First-principles data

orthorhombic ordered AlP0.625As0.375 [No. 38], ordered Amm2 structure with 54% unlike-atom pairs | HISS (remark: doubtful: it includes the strain energy of another functional's geometry) | energy relative to the Amm2 order with 38% unlike pairs 0.338 meV/atom